- Sc2Ru5B4 (No. 55): r²SCAN elastic shear modulus 143 GPa, E 362 GPa
- TiTa2Mo (Immm): r²SCAN elastic shear modulus 73 GPa, E 194 GPa
- Mn2Cr3O12 (No. 14): r²SCAN elastic shear modulus 28 GPa, E 65 GPa
- BiCu3Co4O12 (No. 204): r²SCAN+U elastic shear modulus 131 GPa, E 332 GPa
- AgCd2GaSe2S2 (No. 8): r²SCAN+rVV10 elastic shear modulus 15 GPa, E 41 GPa
- CaCo2O4 (No. 62): r²SCAN+U elastic shear modulus 134 GPa, E 332 GPa
- beta-CdIn2Se4 (No. 82): r²SCAN+rVV10 elastic shear modulus 16 GPa, E 42 GPa
- BiInO4 (No. 13): r²SCAN elastic shear modulus 59 GPa, E 156 GPa
- La3AlO6 (No. 36): r²SCAN+rVV10 elastic shear modulus 50 GPa, E 132 GPa
- Mn3Al10 (No. 194): r²SCAN elastic shear modulus 70 GPa, E 171 GPa
- Sr4ZrO6 (No. 167): r²SCAN elastic shear modulus 50 GPa, E 128 GPa
- TiSCl (Pmmn): r²SCAN+D4 elastic shear modulus 24 GPa, E 57 GPa